Simulation summary

Formula; Symmetry; Case; Functional; Remark; Result
amorphous In-Ga-Zn oxide (In:Ga:Zn = 3:1:1); -; "Ga atom (bonded to 6 O; 2.62 Å from the defect) at interstitial H (charge +1; as a hydroxyl; nearest metals Ga at 2.4 Å, In at 2.6 Å, Ga at 2.6 Å, In at 2.9 Å and In at 2.9 Å)"; r2SCAN; "not checked against measurements; a learned potential made the glass; without the cell's charged background, about 0.2 eV higher per unit of positive charge; with the core hole its sign may differ"; "Ga 1s binding energy shift without final-state effects, relative to the Ga average in the defect-free film -0.09 eV; Ga 1s BE shift (initial state only, same atom, defective minus pristine) 0.23 eV"
N on O's site near the interface of amorphous Al2O3 on amorphous InGa3Zn2O8; -; 1.2 Å into the amorphous Al2O3 from interface 1, at a site bonded to 2 Al + 1 Ga; HISS; "one site in one model; a metastable level in HSE06; not converged with the cell's size; the same calculation in HSE06 missed its lab check"; ε(+2/+1) − E_VBM, a-InGa3Zn2O8 2.04 eV
single Ni atom adsorbed on clean RuO2(110); -; unreacted with the surface; PBEsol; "the same calculation in r2SCAN+rVV10 missed its lab check; includes a change of the slab's own moment; the slab's magnetism may be an artefact"; E_b = E_slab + E_atom − E_slab+atom 3.70 eV
gaseous Ti(iPr)Cl3; -; name: trichloro(isopropyl)titanium; binary-encounter-Bethe (BEB) theory on G0W0 levels//ωB97X-D3(BJ); not checked against measurements; "total electron impact ionisation cross-section at 10 eV 0.00760 Å²; total electron impact ionisation cross-section at 12 eV 0.272 Å²; total electron impact ionisation cross-section at 15 eV 2.89 Å²; total electron impact ionisation cross-section at 20 eV 8.31 Å²; total electron impact ionisation cross-section at 30 eV 15.6 Å²; total electron impact ionisation cross-section at 50 eV 21.4 Å²"
RhAl; Pm-3m; vacancy-mediated Cu diffusion, on Al's site, paired with a vacancy of Al; r2SCAN; not checked against measurements; binding energy of the solute–vacancy pair (positive values mean binding) -0.15 eV
α-cristobalite SiO2(101) with 4.9 single silanols per nm²; -; "band of the rock of CH3 bonded to N (the 3rd highest in wavenumber of 4 such; 2 modes per cell) at the reacting site after the step O-H* + SiMe2(NMe2)2 → O-SiMe(NMe2)2* + CH4, 1.6 nm² cell"; PBEsol; "not checked against measurements; the product may have lower forms; rough, from few k-points"; in-plane IR intensity per cell (x + y) 17 km/mol
homogeneous gas reaction in which NiCl2 and GeH4 swap ligands to yield NiHCl and GeH3Cl; -; -; ωB97M-V//ωB97X-D3(BJ); not checked against measurements; "ΔH of reaction at 298 K 76.1 kJ/mol; free enthalpy of reaction Δ_rG at 100 °C and 1 bar 64.3 kJ/mol; free enthalpy of reaction Δ_rG at 200 °C and 1 bar 60.5 kJ/mol; free enthalpy of reaction Δ_rG at 300 °C and 1 bar 56.5 kJ/mol; free enthalpy of reaction Δ_rG at 400 °C and 1 bar 52.6 kJ/mol"
vapor-phase protonolysis of Ir(Me-amd)(CO)2 with HCOOH, releasing N,N'-dimethylacetamidine (HMe-amd) and leaving Ir(HCOO)(CO)2; -; HMe-amd: N,N'-dimethylacetamidine, Me-amd: N,N'-dimethylacetamidinate; r2SCAN-D4//ωB97X-D3(BJ); the same calculation in ωB97M-V missed its lab check on transition metals' reaction enthalpies; ΔH of reaction at 298 K 30.5 kJ/mol
atomic Cl adsorbed on Ni/Si-terminated NiSi(111) precovered with 2.6 PF3 per nm²; -; 1.16 nm² cell; rev-vdW-DF2; -; nearest surface Si distance from adsorbate Cl 2.12 angstrom
amorphous In-Zn oxide (In:Zn = 5:1); -; "O atom (bonded to 3 In and 1 Zn; 3.33 Å from the defect) at an O vacancy holding two H (charge 0; as two H on metals; the missing O was bonded to 3 In; nearest metals In at 1.8 Å, In at 2.2 Å, In at 2.3 Å, In at 3.1 Å and In at 3.3 Å)"; r2SCAN; "such values missed their lab check; a learned potential made the glass; includes a lasting rearrangement of the glass"; "nuclear quadrupole coupling constant C_Q of ¹⁷O 2.24 MHz; electric field gradient asymmetry parameter 0.49"
reaction Ru(cymene)(chd)* → Ru(cyclo[C(CH(CH2)(CH3))CHCHC(CH3)CHCH])(chd)* + H* on Ru(10-15) precovered with 5.9 CO per nm²; -; 1.69 nm² cell, chd: 1,3-cyclohexadiene, cymene: p-cymene; harmonic transition-state theory on rev-vdW-DF2; "this method missed its lab check on clean surfaces' barriers; any barrier to entering the layer is left out; may be too fast, as any rise to the separated fragments isn't counted"; log10 γ (reaction probability per gas-phase collision with the surface, no blocking by the layer, 300 °C) 0.0
alpha-Al2O3; R-3c; vanadium (V, which isn't a vacancy) on Al's site, charge +1, spin 1/2, about C1 symmetry, nucleus: Al with 6 O at 1.84 to 1.98 Å, 3.55 Å from the atom with the most spin; HSE06; the isotropic part lacks core polarization; "²⁷Al principal hyperfine constant A_ii (smallest in magnitude) 6.44 MHz; intermediate-magnitude principal component of A(²⁷Al) 6.55 MHz; aluminum-27 A-tensor principal value with the largest magnitude 9.61 MHz"